## Si(100)-(2×1), with one F on each dimer atom, etch step (*Si)2(*SiF)SnF + HF(g) → (*Si)(*SiF)SnF2 + *SiH (HF breaking the Sn-Si back bond; Sn in place of the reacting Si atom), 1.18 nm² cell
RPBE//r²SCAN+rVV10 results
remark: r2SCAN+rVV10 missed its lab check on barriers
activation energy from the adsorbed state: 1.54 eV
saddle-point energy relative to the separated-reactant asymptote: 1.35 eV
back-reaction barrier: 0.87 eV

## amorphous SiO2 with a methylated surface, used as a model of SiOCH, having 2.8 Si-CH3 and 1.4 OH per square nanometer, reaction OH* + phenol → OPh* + H2O, 1.45 nm² cell
optB88-vdW//r²SCAN+rVV10 results
remark: r2SCAN+rVV10 missed its lab check on barriers; one patch of a glass that a learned potential made; the slab may have a lower form
activation barrier from the adsorbed state: 1.50 eV
ΔE‡ relative to the separated reactants: 0.47 eV